{"compound": "F6KNaRu", "space_group": "P-31c, no. 163", "method": "DFT-r2SCAN", "V/N [Å³ per atom]": 16.8}
{"compound": "Ga3Pd2Y2", "space_group": "C2/m, no. 12", "method": "DFT-r2SCAN", "interband ε_2 at 3 eV": 8.7, "interband ε_2 at 5 eV": 7.5}
{"compound": "Na4P4O8N4H4·2H2O", "space_group": "C2/c, no. 15", "method": "r²SCAN shifted to the HSE06 gap", "n(0)": 1.56, "optical permittivity ε_opt": 2.42, "refractive index at 589 nm": 1.57, "long-wavelength birefringence": 0.015, "refractive-index anisotropy at 589 nm": 0.014, "V-number": 71}
{"compound": "Hf3CSb", "space_group": "Cmcm", "method": "DFT-r2SCAN", "V/N [Å³ per atom]": 18.0}
{"compound": "Ag12Sr", "space_group": "I4/mmm, no. 139", "method": "DFT-r2SCAN", "lightness in the CIE L*a*b* color space": 94, "CIELAB a*": 0.00, "b* (CIELAB color)": 4, "CIELAB chroma": 4}
{"compound": "NpRb2S3", "space_group": "C2/m, no. 12", "method": "r²SCAN+rVV10", "enthalpy of formation [eV atom⁻¹]": -1.73}
{"compound": "CSeZr2", "space_group": "R3m, no. 160", "method": "DFT-r2SCAN", "shear modulus μ [GPa]": 113, "modulus of elasticity [GPa]": 273, "Poisson ratio": 0.21, "mass density [g/cm^3]": 6.89, "hydrostatic bulk modulus [GPa]": 160, "universal anisotropic index": 0.04}
{"compound": "BaCaO8S2", "space_group": "P-3m1, no. 164", "method": "DFT-r2SCAN", "electric field gradient V_zz at Ba [×10²¹ V/m²]": -8.80, "EFG asymmetry parameter η at the Ba site": 0.00, "modulus of the barium nuclear quadrupole coupling e²Qq/h [MHz]": 50.2, "highest Ba NQR frequency [MHz]": 25.1, "electric field gradient V_zz at Ca [×10²¹ V/m²]": -2.27, "EFG asymmetry parameter η at the Ca site": 0.00}